Computed values

Compound, Case, Functional, Remark, "Surface excess energy per unit area relative to the parent crystal, averaged over both sides [J/m^2]", E − E(bulk monoclinic P21/c) [meV per cation], ΔE_vac (P+ surface minus P− surface) [eV]
a free-standing (111) film of 5 cation layers cut from rhombohedral (R3) HfO2, "indexed on a 5.1 × 5.1 × 5.1 Å cell, bare, faces named by its polarization as cut", PBEsol on r²SCAN+rVV10 geometries, "not checked against measurements; the film left that phase as it relaxed, and what it became depends on the search", 0.955, 455.2, -2.05